DFT results

| Compound | Symmetry | System | Theory | Remark | Maximum local spin moment [μ_B] |
|---|---|---|---|---|---|
| V₃Sc₂O₈ (100) surface | C2/m | 9.9-Å-thick slab | r2SCAN+rVV10 | - | 1.340 |
| AlCrF₆ | R3̄ | - | DFT-PBEsol | - | 2.502 |
| CoCaO | P4₂/mmc | - | HISS | doubtful: the run may have ended in a false, metastable or unconverged electronic or spin state | 1.411 |
| PrSF | P4/nmm | - | MVS | - | 1.872 |
| MnCuSrSe₃ | P2₁/m | - | DFT-HSE06 | - | 4.316 |
| MnB₂TiO₆ | R3̄ | - | AK13 | - | 4.664 |
| WCoMg₂O₆ | R3 | - | DFT-r2SCAN | - | 2.579 |
| MoCs₂OF₅ (100) surface | I4mm | 12.9-Å-thick slab | r2SCAN+D3(BJ) | - | 0.522 |